Computed values

## amorphous SiO$_{2}$ with 1.4 free OH per nm², ligand transfer O* + WOF4 → O-WOF3* + F*, which hands F to a top Si atom (originally bonded to 4 O), surface area of 1.45 nm² per cell
ωB97M-V//r2SCAN+rVV10 results
remark: not checked against measurements; one patch of a glass that a learned potential made; the site is in a strained three-membered ring; the surface is metastable, as it has a lower form
adsorption energy before reaction (negative if bound): -1.11 eV
reaction energy (from the separated reactants to the product): -2.05 eV
reaction energy (from the separated reactants to the product, at the best site found): -2.16 eV